Calculated properties

hydroxylated monoclinic ZrO2(-111) surface (4.5 bridging OH/nm²), surface O atom (bonded to Zr, and to Al of the adsorbate; accepting an H bond from O; 0.3 Å above the adsorbate-free surface's top heavy atom) beside the adsorbed product of the step O-H* + AlMe2Cl → O-AlMeCl* + CH4, adsorbate coverage of 0.75 per nm² / r2SCAN+rVV10 (remark: the product may have lower forms) / O–Zr bond length: 1.98 Å / distance from surface O to the bonded Al atom of the adsorbate: 1.73 Å / H···acceptor distance of the hydrogen bond accepted from O: 2.13 Å